With r2SCAN0, we obtain for PScSe3 [P21/m] a calculated band gap Eg of 1.39 eV.